DFT results

Compound	Symmetry	System	Method	Remark	Result
bare Mo(110) surface	-	reaction MoOF4 → MoOF3* + F*, 1.12 nm² cell, gas at 10 Pa	transition-state theory on optB88-vdW//r2SCAN+rVV10	r2SCAN+rVV10 missed its lab check on sticking probabilities; an upper limit; no saddle was found	log10 of the net rate per site in s⁻¹, ignoring competing reactions (150 °C) 4.3; log10 of the net rate per site in s⁻¹, ignoring competing reactions (250 °C) 4.2; log10 of the net rate per site in s⁻¹, ignoring competing reactions (350 °C) 4.2; log10 of the net rate per site in s⁻¹, ignoring competing reactions (450 °C) 4.2
gas-phase silylation Cu(P(CH3)3)Cp + SiH4 → Cu(P(CH3)3)(SiH3) + CpH	-	-	ωB97X-D3(BJ)	-	Cu-Si distance (new bond in the first product) 2.30 Å; Cu-Si Mayer bond order (new bond in the first product) 0.96; Hirshfeld charge on the Cu in the first product 0.14 e; H-C distance (new bond in the second product) 1.11 Å; H-C Mayer bond order (new bond in the second product) 0.92
hydrogenated amorphous silicon carbonitride (SiCN:H) with 39% H (modelled as Si36N22C28H54)	-	reaction Si-H + H2 → Si-H + H2 of one molecule with one Si-H bond, at one 1.49 Å bond picked for a low transition state, with the attacked Si bonded to 1 H, 2 N and 1 C, and the leaving H to 1 Si	r2SCAN+rVV10	barely checked against measurements; the glass is a bond-switching model; other bonds change too; probably about 0.2 eV too low, to judge by coupled cluster on molecules	transition-state energy (relative to the free gas and the empty glass) 2.35 eV; activation barrier (from the molecule's lowest state beside the bond) 2.45 eV
dissociation step *CCO → *CO + *C on the (111) facet of Pt	-	-	rev-vdW-DF2	-	C-C distance in the transition state (breaking bond) 1.97 Å; magnitude of the transition state's imaginary frequency (rigid slab) 436 cm-1; net Bader charge on the adsorbate in the transition state -0.25 e; zero-point correction to the forward barrier -0.07 eV
V_Mo in free-standing monolayer 2H-MoTe2	-	-	r2SCAN+rVV10	such values missed their lab check	transition level above valence band (+1/0) 0.13 eV; transition level below conduction band (+1/0) 1.04 eV; transition level relative to the vacuum level (+1/0) -4.94 eV; transition level above valence band (0/-1) 0.72 eV; transition level below conduction band (0/-1) 0.46 eV; transition level relative to the vacuum level (0/-1) -4.36 eV
Si3Ge in the P-4m2 structure with 2.08% substitution of Si by Sb (7.5×10²⁰ cm⁻³)	-	ordered alloy, periodic array of neutral dopants, site beside 2 Si and 2 Ge, at the undoped r2SCAN lattice, site symmetry mm2, no spin-orbit coupling	TASK on r2SCAN geometries	the same calculation in HSE06 missed its lab check; another form is close in energy, and other methods may prefer it; the sampled k-points may miss some valleys	optical effective mass (undoped host with as many electrons in jellium) 0.432 m_e; unscreened plasma energy (undoped host with as many electrons in jellium) 1.55 eV
clean Si(001)-(2×1) with rebonded SB steps	-	reaction Si3H8(g) → SiH(SiH3)2* + H* (dissociative adsorption) at the two atoms of the upper terrace's last dimer (bare Si and bare Si), 4.73 nm² cell	transition-state theory on RPBE//r2SCAN+rVV10	r2SCAN+rVV10 missed its lab check on barriers; the steps were kept buckled, though a level form with spins is lower in some methods	log10 of the rate of crossing the barrier in s⁻¹ (from the gas at 1 Torr, per free site, 400 °C) -1.3; log10 of the rate of crossing the barrier in s⁻¹ (from the gas at 1 Torr, per free site, 600 °C) -0.8; log10 of the rate of crossing the barrier in s⁻¹ (from the gas at 1 Torr, per free site, 800 °C) -0.4; log10 of the rate of crossing the barrier in s⁻¹ (from the gas at 1 Torr, per free site, 1000 °C) -0.2
beta-Ga2O3	C2/m	interstitial Li, charge +1	GGA-PBEsol	-	distance from Li to Ga (the nearest Ga) 2.31 Å; stretching force constant between Li and Ga (the nearest Ga) 4.5 eV/Å²; distance from Li to Ga (the 2nd nearest Ga) 2.39 Å; stretching force constant between Li and Ga (the 2nd nearest Ga) 3.8 eV/Å²
atomic O adsorbed on amorphous SiO2 with 4.1 Si-CH3 per nm²	-	coverage 0.69 per nm², reacted: CH3O (with CH3 from the surface, on Si)	ωB97M-V//r2SCAN+rVV10	not checked against measurements; one small patch, and a learned potential made the glass; other products may be lower	reactive adsorption energy from the gas (negative if exothermic) -5.37 eV
O vacancy holding two H in amorphous In2O3	-	6 sampled sites that can trap electrons, Fermi level at the conduction band minimum	HSE06 (relaxed in HSE06)	a learned potential made the glass; not checked against measurements	share of sites whose stable charge is +2 100 %
saturated AlN(10-10) with one Al–NH2 bond per topmost Al and one N–H bond per topmost N	-	gain peak (mostly the N-H stretch of hydrogen-bonded NH bonded to Al and Hf) in the infrared difference spectrum (after less before, reacting groups only, field normal to the surface, 20 cm-1 line width) of the step N-H* + HfCl4 → N-HfCl3* + HCl, 0.9 nm² cell	r2SCAN+rVV10	noisy force constants; the product may have lower forms	harmonic wavenumber 3203 cm-1
amorphous HfO2	-	one H2 molecule, at one cell's bottleneck, in a ring of 4 Hf and 4 O atoms, centred 1.28 Å from the nearest atom of the undisturbed glass, closest contact H to O 1.48 Å	transition-state theory on r2SCAN+rVV10	not checked against measurements; a learned potential made the glass; bonds of the glass change; for the intact gas, which may also react with the glass; uncertain by an order of magnitude or more; a real film may be far more permeable	log10 of the permeability in mol/(m s Pa) (that cell's, dilute gas, 25 °C) -59.0; log10 of the permeability in mol/(m s Pa) (that cell's, dilute gas, 200 °C) -42.3; log10 of the permeability in mol/(m s Pa) (that cell's, dilute gas, 400 °C) -33.9
gas-phase dissociative electron attachment e⁻ + AlH(OMe)2 → Al(OMe)2 + H⁻	-	-	r2SCAN-D4//ωB97X-D3(BJ)	not checked against measurements	thermochemical threshold energy at 0 K 2.80 eV
isolated neutral Ca–Ag atom pair	-	lowest electronic state found	scalar-relativistic r2SCAN	-	highest occupied orbital energy (0.6 Å apart) -2.33 eV; highest occupied orbital energy (0.7 Å apart) -2.70 eV; highest occupied orbital energy (0.8 Å apart) -2.71 eV; highest occupied orbital energy (0.9 Å apart) -2.81 eV; highest occupied orbital energy (1 Å apart) -2.89 eV; highest occupied orbital energy (1.1 Å apart) -2.91 eV
zinc blende GaN with Zn on 8.33% of the cation sites and Ti on 8.33% of the cation sites	-	stress-free, one quasi-random Ga40Zn4Ti4N48 cell	r2SCAN+rVV10	not checked against measurements	lattice constant a 4.505 Å
added Mo atom in a-Zr41Si11N48	-	relaxed from the largest voids, mean over sites	r²SCAN	a learned potential made the glass	Bader charge of Mo (at rest) 0.63 e; Bader volume of Mo (at rest) 17.1 Å³; magnetic moment of Mo (at rest) 0.0 μB; distance from Mo to its nearest atom (at rest) 2.09 Å
gaseous GeCpMe3	-	name: (cyclopentadienyl)trimethylgermane	ωB97M-V without VV10//ωB97X-D3(BJ)	-	dipole moment 1.16 D
gaseous IrS2	-	name: iridium disulfide	ωB97M-V//ωB97X-D3(BJ)	not checked against measurements; spin-contaminated; lacks the spin-orbit correction	vertical electron affinity 2.84 eV
loss of one F atom from adsorbed SiF2CH3 to the surface, forming SiFCH3* and F*, on Si-terminated Mo3Si(110)	-	-	rev-vdW-DF2	-	Si-F distance in the transition state (breaking bond) 2.66 Å; magnitude of the transition state's imaginary frequency (rigid slab) 45 cm-1; net Bader charge on the adsorbate in the transition state -0.72 e; zero-point correction to the forward barrier -0.03 eV
reaction TaI5(g) + 13/8 Si2Cl6(g) + 39/8 H2(g) → TaSi2(s) + 5/4 SiI4(g) + 39/4 HCl(g)	-	-	r2SCAN+rVV10//rev-vdW-DF2	this method missed its lab check, putting depositions too far uphill	electronic reaction energy 6.30 eV; reaction free energy with each gas at 1 bar (200 °C) 3.78 eV; reaction free energy with each gas at 1 bar (300 °C) 3.27 eV; reaction free energy with each gas at 1 bar (400 °C) 2.76 eV
P substituting for Ni at the Σ5 (210)[001] symmetric tilt grain boundary in NiAl with the CsCl structure	-	substituting on the most compressed Ni site, one solute atom per 0.73 nm²	r²SCAN	not checked against measurements	segregation energy from a substitutional site in bulk NiAl (negative if bound) -1.31 eV
vitreous MgSiO3	-	reaction Si-O + HF → Si-F + H-O of one molecule with one Si-O bond, at one 1.61 Å bond picked as typical, with the attacked Si bonded to 4 O, and the leaving O to 2 Si and 1 Mg at angles of 126° and 130° to the bond	r2SCAN+rVV10	a learned potential made the glass; other bonds change too; the attacked bond doesn't fully break	zero-point correction to the reaction energy (from the free gas and the empty glass) 0.12 eV
the gas-phase dissociative electron attachment e⁻ + AsH2(vinyl) → AsH2⁻ + C2H3	-	-	r2SCAN-D4//ωB97X-D3(BJ)	not checked against measurements	thermochemical threshold energy at 0 K 1.65 eV
SiH2I2 on O-precovered W(110) (half monolayer, threefold hollows, 2×1 periodicity)	-	coverage 0.88 per nm², reacted: split into SiH2I (on W) and I (on W), 1 I-Si bond opened	r2SCAN+rVV10	not checked against measurements; other products may be lower	reactive adsorption energy from the gas (negative if exothermic) -2.50 eV
a shorted capacitor of polar (Pca21) Hf0.5Zr0.5O2 (001) between Si-ended WSi2(001) electrodes	-	8 cation planes thick, ordered alloy, tetragonal WSi2 strained to fit the film, abrupt single-domain model, polarization counted from cubic fluorite, polarized from bottom to top, with one O moved from the film's outermost layer into the electrode at the top interface, one per 53 Å², neutral cell	RPBE on r2SCAN+rVV10 geometries	not checked against measurements; an unfinished lab check has two electrodes in the wrong order	energy to move that O into the electrode 4.33 eV
α-GeTe	R3m	B on Ge's site	DD-RSH-CAM	this method missed its lab check	highest stable charge 1 e
F occupying the oxygen site in amorphous 2:1:2 In-Ga-Zn oxide	-	at an O site originally bonded to Ga at 1.90 Å, In at 2.04 Å, In at 2.11 Å	r²SCAN	a learned potential made the glass; not checked against measurements; one site in one model; in a larger cell the conduction band may take its electrons	transition level below conduction band (+1/-1) -0.99 eV
wurtzite AlN with 25% Lu on the cation sublattice	-	stress-free, one quasi-random Al36Lu12N48 cell, single domain	r²SCAN	not checked against measurements	piezoelectric constant e33 1.94 C/m²; piezoelectric constant e31 -0.69 C/m²; piezoelectric constant e15 -0.30 C/m²; piezoelectric constant e31,f of a clamped film -1.60 C/m²
bare Ru(0001)	-	reaction Ru(tmm)(CO)3 → Ru(tmm)(CO)2* + CO* (Ru(tmm)(CO)3 = tricarbonyl(trimethylenemethane)ruthenium) at a full inhibitor layer of 2,2,6,6-tetramethyl-3,5-heptanedione (enol) (bound by Hthd → C11H19O2* + ½ H2; 1.9 per nm²), less one molecule per cell,, 1.57 nm² cell, gas at 10 Pa	transition-state theory on rev-vdW-DF2//r2SCAN+rVV10	not checked against measurements; the inhibitors move aside, over an unknown barrier; with estimated vibrations	log10 of the net rate per site in s⁻¹, ignoring competing reactions (150 °C) 4.2; log10 of the net rate per site in s⁻¹, ignoring competing reactions (250 °C) 4.2; log10 of the net rate per site in s⁻¹, ignoring competing reactions (350 °C) 4.1
substrate-free cubic CeO2 film (Fm-3m fluorite phase, (100) orientation, 6 cation layers)	-	bare	r2SCAN+rVV10	not checked against measurements	mean bond length of O bound to 2 cations (at the surface) 2.17 Å; mean Bader charge of O bound to 2 cations (at the surface) -1.12 e; mean bond length of O bound to 4 cations (at the surface) 2.37 Å; mean Bader charge of O bound to 4 cations (at the surface) -1.22 e
Ni2In3	P-3m1	r2SCAN structure	HSE06 + Boltzmann transport with a constant relaxation time	the same calculation in r2SCAN missed its lab check on Hall coefficients for a constant mean free path	ordinary weak-field Hall coefficient at 295 K (negative if electron-like) (field along a) 1.94 ×10⁻¹⁰ m³/C; ordinary weak-field Hall coefficient at 295 K (negative if electron-like) (field along c) 3.41 ×10⁻¹⁰ m³/C; ordinary weak-field Hall coefficient at 295 K (negative if electron-like) (averaged over directions) 2.43 ×10⁻¹⁰ m³/C
amorphous InGaZnO_x (In/Ga/Zn molar ratio 3/2/1)	-	O atom (bonded to 3 In at 2.09 to 2.13 Å), defect-free, quenched sample 1	LAK on r2SCAN geometries	such values missed their lab check; a learned potential made the glass	quadrupole coupling C_Q of ¹⁷O 4.18 MHz